Computed values

When MnFe6Al5(010) surface (Cmmm) (film thickness 12.0 Å) is calculated with SCAN+rVV10 (remark: doubtful), the net magnetic moment μ is 0.75 Bohr magnetons per atom. When Hf3ZrC2Sn2 (P3m1) is calculated with HISS, the calculated energy gap is 0.00 eV. When the (100) surface of VCr2Mn (I4/mmm) (8.0 Å film) is calculated with r2SCAN (remark: doubtful: it includes the strain energy of another functional's geometry), the surface energy is 3.40 J/m^2. We ran PBEsol on the Cr_Ti^0 defect in Ti2CrCN2 (Immm) (calculated in a cell of 30 atoms) (remark: doubtful) and found that its DOS within ~0.4 eV of EF is 0.438 states/eV per atom, its spin polarization near the Fermi level is 12.89 %, its total spin moment ms of the cell is 9.049 Bohr magnetons and its largest atomic spin magnetic moment is 1.844 Bohr magnetons. We ran r2SCAN on Rb2MgCl2Br2(100) surface (I4/mmm) (film thickness 10.0 Å) and found that its surface energy is 0.23 J/m^2. We ran HSE06 on La4PdAg3(110) surface (P4/mmm) (film thickness 7.9 Å) and found that its calculated energy gap is 0.00 eV. We ran HSE06 on Te substituting for Sb in Ca2Au2PSb (P3m1) (1 in 9) (remark: doubtful) and found that its substitutional energy is 0.20 eV. When AlPSe3 (C2/m) is calculated with DD-r2SCANH, the calculated largest energy gap near the Fermi level is 1.796 eV and the calculated electronic gap between occupied and empty levels is 1.796 eV. We ran rev-vdW-DF2 on Zr2SnMo3Se12 (P312) and found that its net magnetic moment μ is 0.04 Bohr magnetons per atom. When YB(100) surface (Cmcm) (film thickness 3.5 Å) is calculated with r2SCAN+D3(BJ), the calculated energy gap is 0.00 eV. When MgScZn3 (P21/m) is calculated with HSEsol, the DOS within ~0.4 eV of EF is 0.382 states/eV per atom. When the S_N defect in Lu2C3N6 (R32) (1/24 substitution) is calculated with HSE06, the lattice constant a is 6.293 Å, the c lattice constant is 14.92 Å, the mean distance between the dopant and the closest atom is 1.733 Å and the ΔV_atom/V_atom is 0.662 %. When Sr5InAl8 (R-3m) is calculated with HSE06, the DOS within ~0.4 eV of EF is 0.379 states/eV per atom. When Ga2Al5P5As2 (Cm) is calculated with PBEsol, the bulk elastic modulus is 82 GPa. We ran PBEsol on InAl3As3Sb (P3m1) and found that its elastic tensor component C13 is 32.47 GPa, its elastic tensor component C33 is 127.3 GPa, its elastic tensor component C44 is 25.34 GPa, its ν (Hill average) is 0.283, its hardness (Vickers, empirical estimate) is 4.750 GPa and its vL (polycrystal) is 4.866 km s⁻¹. We ran PBEsol on the V_S^0 defect (next to 1 S) in a sheet of AsS2 (calculated in a cell of 30 atoms) and found that its electron affinity χ is 3.86 eV. We ran SevenNet-0 (machine-learned potential) on vanadium substituting for aluminum (11-fold site) in Cu2Al3 (P-3m1) (1/18 substitution) and found that its substitutional energy is 0.33 eV. When the Rh_Mg^0 defect (site 1 of 2) in Mg2FeRh4Ge (P4/mmm) (32-atom supercell, referenced to the pure elements) is calculated with r2SCAN+rVV10, the defect formation energy is 1.96 eV. When the O_i^0 defect in Sr4TiCoO8 (Cmmm) (28-atom supercell, referenced to the pure elements) is calculated with SOGGA (remark: doubtful: it includes the strain energy of another functional's geometry), the defect formation energy is 0.46 eV. We ran r2SCAN on CaCuTeF (P4/nmm) and found that its lattice constant a is 4.070 Å, its c lattice constant is 9.120 Å, its mass density is 5.500 g/cm³, its mean NN distance is 2.517 Å and its mean Cu–neighbor distance (8 nearest neighbors) is 2.762 Å. We ran PBEsol on the V_Zr^0 defect (site 2 of 2) in HfZr3Co4 (Pmmm) (32-atom supercell, referenced to the pure elements) and found that its defect formation energy is 1.21 eV. When Fe5Ni3Ir3Ga (C2) is calculated with HSE06, the calculated energy gap is 0.00 eV. We ran PET-MAD-S 1.6 (machine-learned potential) on Pd4Cu3Sn2 (C2/m) and found that its formation energy is -0.29 eV per atom. We ran LDA on Ba4SrGaAl5 (P-6m2) and found that its DOS within ~0.4 eV of EF is 0.698 states/eV per atom.